DFT results

We ran RPBE on rescaled r2SCAN geometries on the Ta-Cl pair (Ta on Cu's site and Cl on Cu's site) in Cu (Fm-3m) (108-site supercell) (remark: the same calculation in r2SCAN missed its lab check on indium's pairs in Cu and Ag; the interaction reaches far, so further shells and periodic images may matter) and found that its binding energy of the lowest-energy configuration found (positive = attractive) is 0.129 eV.